Task: estimate the r²SCAN result for C2 Mg3 N4 O1 (space group R3m, rhombohedral).
Answer: energy of formation -1.09 eV per atom

Task: estimate the r2SCAN+rVV10 result for Br3 C2 In1 O4 (space group C2/m, monoclinic).
Answer: volume 22.4 Å³ per atom

Q: What does HSE give for Ag1 Au1 Cs2 S2 (space group Pmma, orthorhombic)?
A: The calculated least direct gap is 2.81 eV.

Q: What does r²SCAN give for Ba1 Se3 Th1 (space group Pnma, orthorhombic)?
A: The density is 6.51 g/cm³, the energy above competing phases is 17 meV/atom and the cohesive energy is 5.32 eV/atom.

Task: estimate the r²SCAN result for Mg2NBr (space group P4/nmm).
Answer: energy of formation -1.06 eV per atom

Task: estimate the r²SCAN result for PbNbS3 (space group Pma2).
Answer: volume 23.5 Å³ per atom

Q: What does r²SCAN give for D019 VCo₃ (space group P6₃/mmc, hexagonal)?
A: The net moment is 0.51 μB per atom.

Q: What does r2SCAN+rVV10 give for Cu2 I4 Zn1 (space group P4̄2m, tetragonal)?
A: The net moment is 0.00 μB per atom.

Q: What does r2SCAN+rVV10 give for monoclinic rubidium molybdate?
A: The energy of formation is -2.30 eV per atom.
In experiments on Rb2MoO4 (C2/m), the formation enthalpy is -1493.7 kJ/mol.

Q: What does r2SCAN+rVV10 give for KPrO2 (space group R-3m)?
A: The energy of formation is -2.86 eV per atom.

Task: estimate the r²SCAN result for Cs1 P1 S1 Th1 (space group Pnma, orthorhombic).
Answer: volume 32.7 Å³ per atom

Q: What does r²SCAN give for Li6 Mn4 O7 (space group R3, rhombohedral)?
A: The energy of formation is -1.92 eV per atom.

Task: estimate the r²SCAN result for K3 Pr1 S3 (space group R3̄c, rhombohedral) (remark: 4f moments left out).
Answer: net moment 0.00 μB per atom

Task: estimate the r²SCAN result for MnNi3P2 (space group Pn-3m).
Answer: density 6.65 g/cm³, energy above competing phases 64 meV/atom, cohesive energy 4.51 eV/atom and states at Fermi level 0.20 per eV per atom

Task: estimate the r2SCAN+rVV10 result for Cd1 Cl5 Cs2 K1 (space group Ima2, orthorhombic).
Answer: net moment 0.00 μB per atom

Q: What does r²SCAN give for Au1 Ba2 O6 U1 (space group I4/m, tetragonal)?
A: The density is 8.22 g/cm³, the energy above competing phases is 143 meV/atom and the cohesive energy is 5.63 eV/atom.

Task: estimate the r²SCAN result for Rb2PdF4 (space group P4/mmm).
Answer: energy to give off F2 5.16 eV per molecule and mass that the first step gives off as F2 10.8 %

Q: What does r²SCAN give for Sr4CuFe3O12 (space group Im-3m)?
A: The net moment is 0.47 μB per atom.

Task: estimate the HSE06+D3 result for ZnIn2Te4 (space group Fd-3m).
Answer: net moment 0.00 μB per atom

Q: What does r²SCAN give for Li3BO3 (space group R3c)?
A: The energy of formation is -2.39 eV per atom.

Task: estimate the r2SCAN+D4 result for Cl13 H3 N2 Si2 (space group P1, triclinic).
Answer: net moment 0.00 μB per atom

Task: estimate the r²SCAN result for Cu3 Mn1 O9 Sr4 (space group Pm3̄n, cubic).
Answer: energy of formation -2.10 eV per atom

Q: What does r²SCAN give for Cu1 La1 Ra1 Se3 (space group Cmcm, orthorhombic)?
A: The energy to give off solid Se is 1.15 eV per Se atom and the mass that the first step gives off as Se is 5.9 %.

Q: What does r2SCAN+rVV10 give for Al1 K1 Mg1 O6 W1 (space group P312, trigonal)?
A: The density is 4.35 g/cm³ and the cohesive energy is 5.83 eV/atom.

Task: estimate the r²SCAN result for ordered TlMo₃Te₁.₅S₁.₅ (space group P6̄, hexagonal).
Answer: energy of formation -0.51 eV per atom

Task: estimate the r²SCAN result for Ge2 Mn1 Nd1 Rh1 (space group I4̄m2, tetragonal) (remark: 4f moments left out).
Answer: net moment 0.00 μB per atom

Task: estimate the PBEsol, at 300 K with vibrations result for C2 Co1 Li1 O6 (space group P3̄1c, trigonal).
Answer: volume at 300 K with vibrations by PBEsol 8.87 Å³ per atom

Task: estimate the r²SCAN result for Ga1 Ge1 Mn2 Ni4 (space group R3̄m, rhombohedral).
Answer: net moment 1.12 μB per atom

Task: estimate the r²SCAN result for Pt2 Sc1 Y1 (space group Pmn2₁, orthorhombic).
Answer: energy of formation -1.33 eV per atom

Task: estimate the r²SCAN result for Bi1 Dy2 Pb1 Pd4 (space group P4/mmm, tetragonal) (remark: 4f moments left out).
Answer: net moment 0.00 μB per atom

Q: What does HSEsol give for Br4 Cl2 Rb2 Sn1 (space group I4/mmm, tetragonal)?
A: The energy of formation is -1.43 eV per atom.

Task: estimate the r2SCAN+rVV10 result for BaInSe2Br (space group C2221).
Answer: density 4.81 g/cm³, energy above competing phases 72 meV/atom and cohesive energy 3.92 eV/atom